Task: estimate the r2SCAN+rVV10 result for a Nb₂GaC(101̄0)/ScPdSb(110) stack.
Answer: minimum distance across the interface d_min 2.68 Å and interface dipole 0.03 eV

Q: What does r2SCAN+rVV10 with HSE06 band edges give for the SnO₂(100)/SnSe(100) (Pnma) heterojunction?
A: The barrier height for holes going from SnO₂ to SnSe is -3.57 eV and the barrier height for electrons going from SnSe to SnO₂ is -1.70 eV.

Task: estimate the r2SCAN with HSE06 band edges result for AuGa2 on O-terminated diamond(111) (remark: this method failed its lab check).
Answer: n-SBH 4.21 eV and p-SBH 1.09 eV

Task: estimate the r2SCAN+rVV10 with dielectric-dependent hybrid r2SCAN band edges result for the GaSb(110)/InGaAs₂(112) [zincblende (110)] heterojunction, fit 2 (remark: not checked against measurements).
Answer: barrier height for holes going from GaSb to InGaAs₂ 0.58 eV and barrier height for electrons going from InGaAs₂ to GaSb 0.56 eV